With PBEsol, we obtain for wurtzite cuprous hydride a theoretical lowest direct band-gap energy E<sub>dir</sub> of 1.415 eV.
Calculations on a (010)-oriented surface of ordered Hf<sub>0.2</sub>Ti<sub>0.8</sub>N (Immm, no. 71) (4.3 Å film) with PBEsol yield a density of states within about 0.2 eV of the Fermi energy of 0.580 states/eV per atom.
With r²SCAN+rVV10, we obtain for Sb substituting for P (site 2 of 4) in Ga3Al4P4As3 (R3m) (1 in 12) (remark: doubtful: it includes the strain energy of another functional's geometry) an energy of substitution of 0.97 eV.
Calculations on a (100)-oriented surface of I5 K2 Mn1 (I4mm, no. 107) (12.5 Å film) with r2SCAN yield a surface energy σ of 0.08 J/m^2.
With r²SCAN+D3(BJ)-ATM, we obtain for Sn7 Y3 (Cmmm, no. 65) a density of states within about 0.4 eV of the Fermi energy of 0.370 states/eV per atom.
With HSE06, we obtain for Hf substituting for Al (site 2 of 2) in D022 VAl3 (I4/mmm) (1 in 27) an energy of substitution of 1.52 eV.
With PBEsol, we obtain for Cs2 I6 U1 (P-3m1, no. 164) a largest on-site spin moment of 2.123 μ_B.
Calculations on a neutral C vacancy (site 1 of 2) in Sc2C3N6 (C2/m) (33-atom cell) with HSE06 yield a theoretical largest gap near E<sub>F</sub> of 2.367 eV and a theoretical energy separation between the highest filled and lowest empty states of 0.461 eV.